Ni substituting for In in thortveitite-type In2Ge2O7 (C2/m) (1 in 6) was studied in r²SCAN+rVV10, where its cell spin magnetic moment equals 3 μB and its largest local magnetic moment (spin contribution) equals 2.038 μB. Mn substituting for W (site 1 of 2) in MgW4Ir5 (P4/mmm) (1 in 16) was studied in DFT (r2SCAN) (remark: doubtful), where its cell spin magnetic moment equals 1.574 μB. A neutral Cs vacancy in CsH (P-6m2) (36-atom cell) was studied in r²SCANh (remark: doubtful), where its cell spin magnetic moment equals 1 μB. Within PBEsol+SOC, Cd at the Ge position (CdGe) in Mg2GeO4 (#227) (1 in every 8 substituted) is found to have a cell spin magnetic moment of 1.997 μB, a largest local magnetic moment (spin contribution) of 0.248 μB and a highest atom-resolved orbital moment mL in absolute value of 0.017 μB. Within DFT (r2SCAN), Ge at the O position (Ge_O) (site 7 of 9) in V3Ba2O9 (#4) (1 in every 18 substituted) (remark: doubtful) is found to have a cell spin magnetic moment of 2 μB and a largest local magnetic moment (spin contribution) of 1.356 μB. A neutral Cu interstitial defect (Cu_i) in ZrHf2S3Se3 (#157) (supercell of 27 atoms) was studied in DD-RSH-CAM (remark: doubtful), where its cell spin magnetic moment equals 0.000 μB and its largest local magnetic moment (spin contribution) equals 0.000 μB. Pb at the Ag position (PbAg) in Ag4SSe (#99) (1 in every 16 substituted) was studied in hybrid DFT (HSE06) (remark: doubtful: the run may have ended in a false, metastable or unconverged electronic or spin state), where its cell spin magnetic moment equals 0.000 μB and its largest local magnetic moment (spin contribution) equals 0.000 μB. Within DFT (r2SCAN), Ru substituting for Bi in skippenite (Bi2Se2Te) (R-3m) (1 in 14) is found to have a cell spin magnetic moment of 1 μB. Ta at the W position (TaW) in WCuO4 (#14) (1 in every 4 substituted) was studied in DFT (r2SCAN) (remark: not the ground state), where its cell spin magnetic moment equals 4.989 μB and its largest local magnetic moment (spin contribution) equals 0.936 μB. P substituting for Te in Mg2Cd2S3Te (P3m1) (1 in 4) was studied in vdW-DF-cx (remark: doubtful: the moment doesn't fit the electron count, so bands are partly filled on this k-mesh), where its cell spin magnetic moment equals 0.557 μB and its largest local magnetic moment (spin contribution) equals 0.092 μB. F substituting for O (site 1 of 2) in Na5PuO6 (C2/m) (1 in 18) was studied in rVV10+U, where its cell spin magnetic moment equals 4 μB and its largest local magnetic moment (spin contribution) equals 2.182 μB. Within DFT (r2SCAN), P substituting for O in Ba3NiN2O (P4/mmm) (1 in 4) is found to have a cell spin magnetic moment of 7 μB and a largest local magnetic moment (spin contribution) of 0.991 μB. Within DFT-PBEsol, a neutral Sb vacancy (site 5 of 7) in InGa3Al3Sb7 (P1) (28-atom cell) (remark: doubtful) is found to have a cell spin magnetic moment of 0.333 μB and a largest local magnetic moment (spin contribution) of 0.045 μB. Within DFT (LDA), a neutral As vacancy defect (VAs) in AlIn3P3As (#25) (supercell of 32 atoms) (remark: doubtful) is found to have a cell spin magnetic moment of 0.197 μB and a largest local magnetic moment (spin contribution) of 0.032 μB. Within DFT (r2SCAN), a neutral At vacancy defect (VAt) in a sheet of LaOAt (supercell of 24 atoms) is found to have a cell spin magnetic moment of 1 μB and a largest local magnetic moment (spin contribution) of 0.050 μB. A neutral Ga antisite on the Se site (GaSe) in a sheet of GaSe (supercell of 36 atoms) was studied in DFT-PBEsol, where its cell spin magnetic moment equals 1 μB and its largest local magnetic moment (spin contribution) equals 0.121 μB. Within rVV10, a neutral Li interstitial in GeS2O8 (C2/m) (33-atom cell) is found to have a cell spin magnetic moment of 1 μB and a largest local magnetic moment (spin contribution) of 0.270 μB. Se substituting for Br in hexagonal LaBr3 (P63/m) (1 in 18) was studied in DFT (r2SCAN), where its cell spin magnetic moment equals 1 μB and its largest local magnetic moment (spin contribution) equals 0.487 μB. Within r²SCAN+D3(BJ)-ATM, Br at the O position (BrO) (site 2 of 3) in Al4CO4 (#36) (1 in every 16 substituted) is found to have a cell spin magnetic moment of 1 μB and a largest local magnetic moment (spin contribution) of 0.098 μB. Within DFT (r2SCAN), a neutral Ge vacancy defect (VGe) in SnGe4SiN8 (#82) (supercell of 28 atoms) is found to have a cell spin magnetic moment of 4 μB and a largest local magnetic moment (spin contribution) of 0.644 μB. Within r²SCAN+D3(BJ), Cd at the Cu position (CdCu) in HgCuF5 (#12) (1 in every 4 substituted) (remark: doubtful: the moment doesn't fit the electron count, so bands are partly filled on this k-mesh) is found to have a cell spin magnetic moment of 1.843 μB and a largest local magnetic moment (spin contribution) of 1.087 μB. Within DFT (r2SCAN), As at the Se position (AsSe) in GaCuMg2Se4 (#121) (1 in every 20 substituted) is found to have a cell spin magnetic moment of 1 μB and a largest local magnetic moment (spin contribution) of 0.251 μB. Sc at the Li position (ScLi) in Li2O (#225) (1 in every 32 substituted) was studied in DFT-PBEsol (remark: doubtful: the moment doesn't fit the electron count, so bands are partly filled on this k-mesh), where its cell spin magnetic moment equals 1.778 μB and its largest local magnetic moment (spin contribution) equals 0.315 μB. Ca at the La position (CaLa) in orthorhombic InLaO3 (#62) (1 in every 8 substituted) was studied in hybrid DFT (HSE06) (remark: doubtful), where its cell spin magnetic moment equals 0.491 μB and its largest local magnetic moment (spin contribution) equals 0.034 μB.